Calculated properties

We ran r²SCAN+rVV10 on aluminum substituted on the hafnium site at the 180° domain wall on (100) in ferroelectric Pca2_1 HfO₂ (same tetragonal distortion in both domains, no polar-layer offset, q = -1, defect at nonpolar parent coordinates (0.5, 0, 0.5), 51 Å² of DW per defect) (remark: not checked against measurements; the wall slides freely from some places; the fixed cell favours places midway through a step; the wall is held partway through a step, so it depends on the defects' spacing; uncorrected for its images' field, which can attract the wall) and found that its defect-to-DW binding energy (positive means attraction) is 0.542 eV.

We ran r²SCAN+rVV10 on Hf_Al at the 180° domain wall parallel to (11-20) in hexagonal wurtzite AlN (inversion boundary with armchair structure, defects carrying charge +1, one in each 107 Å² of the wall plane) (remark: not checked against measurements; uncorrected for its images' field, which can attract the wall) and found that its defect-to-DW binding energy (positive means attraction) is 0.013 eV and its energy difference between the two domains (absolute value) is 0.000 eV.

We ran r²SCAN+rVV10 on a dopant–vacancy pair (Fe on Ti, vacancy on O) at the 180° domain wall parallel to (100) in tetragonal PbTiO₃ (with a and b clamped to SrTiO3, charge +1, defect at (0.5, 0.5, 0.5) and (0.5, 0, 0.5) of the non-polar parent's cell, one defect per 65 Å² of wall) (remark: not checked against measurements; uncorrected for its images' field, which can attract the wall) and found that its defect-to-DW binding energy (positive means attraction) is 0.287 eV and its energy difference between the two domains (absolute value) is 0.000 eV.

We ran LDA on r²SCAN+rVV10 geometries on V_O at the 180° (010) domain wall in orthorhombic Pca2_1 ZrO₂ (0 charge state, 3-coordinated O site, defect position (0.25, 0.75, 0.25) in the nonpolar parent cell, 1 defect/54 Å² of wall, tetragonal mode changing sign across the wall with polar layers in register, local Pbca structure) (remark: not checked against measurements) and found that its defect-to-DW binding energy (positive means attraction) is 0.021 eV and its energy difference between the two domains (absolute value) is 0.001 eV.